crystal; symmetry; case; theory; remark; result
reactant complex of the gas-phase insertion Pt(CH3)3Cp + SiH2 → Pt(SiH2CH3)(CH3)2Cp; -; singlet; ωB97M-V//ωB97X-D3(BJ); not checked against measurements; enthalpy relative to the separated reactants at 298 K -21.4 kJ mol⁻¹
oxygen vacancy in amorphous In–Ga–Zn–O (In:Ga:Zn = 3:1:1); -; mean over samples, Fermi level at the conduction band minimum, against ½O2; DD-PBE0; "a learned potential made the glass; not checked against measurements"; combined formation (lowest) and long-range migration energy, E_f + Eb, in the +2 charge state 3.71 eV
In-Ga-Zn oxide (amorphous, 2:1:2 metal atomic ratio); -; "O atom (bonded to 2 In, 1 Ga and 1 Zn; 2.91 Å from the defect) at interstitial H (charge -1; as a hydroxyl; nearest metals Ga at 2.3 Å, In at 2.4 Å, In at 2.6 Å, Zn at 2.7 Å and In at 2.9 Å)"; LAK on r2SCAN geometries; "such values missed their lab check; a learned potential made the glass; metals trap two of the electrons, and in HSE06 such forms are almost never as stable as charge +1"; oxygen-17 quadrupolar coupling C_Q 1.12 MHz
hydroxylated monoclinic ZrO2 (-111) surface with a bridging OH density of 4.5 nm⁻²; -; "reaction Ru(tmm)(CO)3 → Ru(tmm)(CO)2* + CO (Ru(tmm)(CO)3 = tricarbonyl(trimethylenemethane)ruthenium) at a full inhibitor layer of 3-hexyne (bound by hexyne + H* → C6H11*; 3.0 per nm²), less one molecule per cell,, 1.33 nm² cell"; r2SCAN+rVV10; "not checked against measurements; an unconfirmed saddle; the reference layer relaxed to a lower form"; "ΔE‡ relative to the separated reactants 1.46 eV; energy barrier with respect to the adsorbed state 2.13 eV; ΔE‡ shift of the TS level by the inhibitor (inhibited − uninhibited, best site on each) 0.76 eV"
OH/H-terminated Si(100)-(2×1) (one of each per dimer, all OH on the same side of the dimer row); -; "reaction O-[C3H9Si]* + Ru(EtCp)2 → O-Ru(EtCp)* + [C3H9Si]EtCp (Ru(EtCp)2 = bis(ethylcyclopentadienyl)ruthenium) at a full inhibitor layer of (dimethylamino)trimethylsilane (bound by SiMe3(NMe2) + H* → SiC3H9* + C2H7N; 3.4 per nm²), 1.18 nm² cell"; HSE06-D3(BJ)//r2SCAN+rVV10; "not checked against measurements; crowded by its periodic images; from a constrained structure, not a true saddle"; energy barrier with respect to the adsorbed state 6.87 eV
α-cristobalite SiO2(101) with 4.9 single silanols per nm²; -; "C atom (in C6H15HfN2; bonded to 2 H, N and C) of the adsorbed product of the step O-Hf(NEtMe)3* → O-Hf(NEtMe)(NMeCHMe)* + HNEtMe (earlier: Hf(NEtMe)4 binds at O-H and loses NEtMe as HNEtMe), coverage 0.61 per nm²"; r2SCAN on r2SCAN+rVV10 geometries; the product may have lower forms; "Bader effective charge of carbon in the ground state 0.35 e; q_Bader(C) with the core hole (hole charge included) -0.75 e; screening electrons gained by the adsorbate with the core hole (Bader count, which overstates charge transfer) 0.10"
adsorbed HBr on bare Ru(0001); -; coverage 0.99 per nm², intact; RPBE; at best metastable, as a reacted form is lower in r2SCAN+rVV10; d_min(Br_ads-Ru_surf) 2.78 Å
body-centered cubic W(110) with one adsorbed Si atom in each surface cell; -; 114 Å² surface cell; LAK + Boltzmann transport; the same calculation in r2SCAN missed its lab check; "non-specularity 1 − p of electron scattering (0 if specular) 0.313; direction-averaged (ρ − ρ_bulk)·d per surface of a thick film 5.11 μΩ cm nm; resistivity increase due to surface scattering times film thickness, per surface, for thick films carrying current along [001] 6.95 μΩ cm nm; resistivity increase due to surface scattering times film thickness, per surface, for thick films carrying current along [1-10] 3.27 μΩ cm nm; effective diffuse-scattering area per defect 32.4 Å²; increase in ρt over the clean surface, normalized to 1 defect per nm² 5.29 μΩ cm nm"
scandium monosilicide; No. 63; interstitial Sc; r2SCAN meta-GGA; "this method missed its lab check on diffusion in compounds; uses lower magnetic states in which it wasn't relaxed"; "energy barrier for migration in the a direction, Em 0.82 eV; Qa (E_f + Em), stoichiometric crystal at 300 °C 6.59 eV; migration energy Em (∥ b) 1.72 eV; activation energy for diffusion along b (formation + migration), stoichiometric crystal at 300 °C 7.48 eV; migration barrier along c 0.88 eV; activation enthalpy for diffusion parallel to c, ΔHf + ΔHm, at stoichiometry and 300 °C 6.64 eV"
amorphous In2O3; -; "In atom (bonded to 5 O; 3.77 Å from the defect) at an O vacancy (charge +2; the missing O was bonded to 3 In; nearest metals In at 2.2 Å, In at 2.4 Å, In at 2.6 Å, In at 3.2 Å and In at 3.6 Å)"; LAK on r2SCAN geometries; "such values missed their lab check, which had only other elements; a learned potential made the glass"; quadrupole coupling constant C_Q of ¹¹⁵In -198 MHz
*CH3NH → *CH3N + *H on CoSi2(111) (Si-terminated); -; -; rev-vdW-DF2; this method missed its lab check; forward activation barrier from the adsorbed reactant 1.48 eV
interstitial H in amorphous In-Ga-Zn oxide (In:Ga:Zn = 5:1:3); -; 168-atom sample no. 3, Fermi level at the conduction band minimum, against ½H2; r2SCAN meta-GGA; "a learned potential made the glass; not checked against measurements; the trap may ionise in a larger cell; includes a lasting rearrangement of the glass"; defect formation energy at the lowest-energy site (q = -1, OH beside two trapped electrons) 0.74 eV
reaction Mo(C6H6)* → Mo(cyclo[CCHCHCHCHCH])* + H* on Si-terminated Mo3Si(110); -; -; harmonic transition-state theory on rev-vdW-DF2; this method missed its lab check on barriers; "log10 of the forward rate coefficient in s⁻¹ at 200 °C -3.7; log10 of the forward rate coefficient in s⁻¹ at 300 °C -0.9; log10 of the forward rate coefficient in s⁻¹ at 400 °C 1.1; log10 of the reverse rate coefficient in s⁻¹ per surface site at 300 °C, for unit coverages of the reacting species 4.0"
free-standing (100) slab of antipolar orthorhombic (Pbca) HfO2 with 6 cation layers; -; indexed on a 10.0 × 5.2 × 5.0 Å cell, bare; r2SCAN+rVV10; "not checked against measurements; the k-mesh can miss a band edge"; "IP (average of both sides) 7.45 eV; electron affinity referenced to the mean vacuum level of the two surfaces 3.13 eV; calculated bandgap energy (counting any surface states) 4.32 eV"
anatase-phase TiO2 with 1 Zn substituted for Ti and 1 O atom removed in a cell of 8 formula units; -; lowest arrangement found, stress-free; DFT-LDA; "the same calculation in r2SCAN+rVV10 missed its lab check; these methods wrongly put other TiO2 phases below rutile"; E_rel (rutile reference) 10.1 meV per formula unit
hcp Re (11-25)[1-100] symmetric tilt boundary; -; -; r2SCAN meta-GGA; this method missed its lab check; "grain boundary energy 1.835 J m⁻²; excess volume per unit area 0.22 Å"
additional H atom in a-Ir45Ta55; -; in one cell, at the highest saddle of the easiest endless path, with nearby atoms Ta 1.80, Ta 1.80, Ta 1.83 Å away, without zero-point energy; RPBE on rescaled r2SCAN geometries; "the same calculation in r2SCAN missed its lab check on diffusion barriers; for H in metallic glasses such barriers are mostly above the measured ones; a learned potential made the glass"; "activation energy Qp for permeation from gaseous H2 on a per-atom basis 0.62 eV; energy barrier to diffusion E_diff 0.82 eV"
bond scission in CH2N* yielding CH2* + N* on Si-terminated HfSi(210) (axes chosen so that b < c < a); -; -; optB88-vdW//rev-vdW-DF2; not checked against measurements; energy change of the surface reaction, each species adsorbed on its own -0.50 eV
gaseous Zr(SiH3)Cl3; -; name: trichloro(silyl)zirconium; ωB97M-V//ωB97X-D3(BJ); -; "Zr 4d weight in the excess-electron MO of the relaxed anion 76 %; Cl 3p weight in the excess-electron MO of the relaxed anion 11 %; proportion of the added electron's orbital lying outside the occupied shells of the free atoms at the optimized anion geometry 8 %; excess-electron orbital RMS radius (optimised anion) 1.7 Å"
amorphous ternary oxide containing gallium and zinc in a mole ratio of 2 to 1; -; Ga atom (bonded to 4 O at 1.82 to 1.87 Å), defect-free, quenched sample 2; r2SCAN meta-GGA; "such values missed their lab check; a learned potential made the glass"; "⁷¹Ga QCC (C_Q) -16.5 MHz; EFG tensor asymmetry 0.73"
the gas-phase dissociative ionization e⁻ + CoH(chd) → Co(chd)⁺ + H + 2 e⁻; -; chd: 1,3-cyclohexadiene; B2GP-PLYP-D3(BJ)//ωB97X-D3(BJ); "not checked against measurements; spin-contaminated"; reaction threshold energy from thermochemistry at 0 K 8.25 eV
w-GaN with 18.8% Ti and 6.25% compensating vacancies on the cation sublattice; -; stress-free, one quasi-random Ga36Ti9N48 cell; DFT-LDA; not checked against measurements; longitudinal wave velocity along the c axis at constant electric displacement 7.42 km/s
tetragonal (P42/nmc) ZrO2 with Ti on 37.5% of the cation sites; -; stress-free, one quasi-random Zr20Ti12O64 cell; DFT (PBEsol); "not checked against measurements; the tetragonal cell is distorted, and is tetragonal only on average"; "smallest pseudocubic lattice constant 4.953 Å; intermediate pseudocubic lattice parameter 4.999 Å; pseudocubic long-axis length 5.242 Å"
NiAl; Pm-3m; under a constant hydrostatic pressure of 4 GPa, in tension along [100], other stresses relaxed, stress and strain counted from the hydrostatic state; r2SCAN meta-GGA; -; "[010] lateral strain at a longitudinal tensile strain of 15% -5.6 %; [010] lateral strain at a longitudinal tensile strain of 17.5% -6.4 %; [010] lateral strain at a longitudinal tensile strain of 20% -7.2 %; [010] lateral strain at a longitudinal tensile strain of 22.5% -8.0 %; [010] lateral strain at a longitudinal tensile strain of 25% -8.6 %; [010] lateral strain at a longitudinal tensile strain of 27.5% -9.2 %"